Calculations on Ti3Mn2Fe (space group P4/mmm) with r2SCAN (remark: doubtful) yield a D(E) averaged from about 0.2 eV below to about 0.2 eV above EF of 0.750 states/eV per atom, a spin polarization ratio near the Fermi energy of -53.95 %, an isotropic shear modulus μ (Hill approximation) of 67.92 GPa, a Hill Young's modulus EH of 152.4 GPa, an elastic constant C11 of 179.7 GPa and an elastic constant C12 of 4.69 GPa.